Simulation summary

compound; space group; theory; calculated density [g/cc]; energy relative to competing phases [meV/atom]; atomization energy per atom [eV/atom]; DOS at EF [per eV per atom]
tetragonal LuOs2As2; I4/mmm; r²SCAN+rVV10; 13.63; 423; 5.93; 0.25